First-principles data

formula	symmetry	system	method	result	lab value
ZnInON	Pmc21	for T = 300 K	r²SCAN	50% quantile of the κL-weighted phonon frequency distribution 51 cm⁻¹; 90% quantile of the κL-weighted phonon frequency distribution 130 cm⁻¹	-
ZrNF	P21/c	-	r²SCAN	Fröhlich α (electrons) 2.15; binding energy of the electron polaron 164 meV; polaron effective mass m*p (electron) 1.8 m0; average LO phonon energy 75 meV	-
ZnScAlS4	Imma	-	r²SCAN	optical dielectric constant 6.39; lattice contribution to the static dielectric constant 6.82; refractive index 2.53; double refraction 0.052; reflectance R (hν < Eg) 0.187; electronic polarizability αe 20.8 Å³ per formula unit	-
Rh2O3(II)-type Fe2O3	-	-	HSE	optical dielectric constant 6.34; refractive index 2.52; double refraction 0.122; reflectance R (hν < Eg) 0.186; electronic polarizability αe 7.54 Å³ per formula unit	Fe2O3 (hematite, R-3c): refractive index = 3.22 (at 589 nm), size of the birefringence = 0.28 (at 589 nm, approximate); Fe2O3 (α, R-3c): electronic permittivity = 7 (in the basal plane, 298 K, infrared-active phonon modes)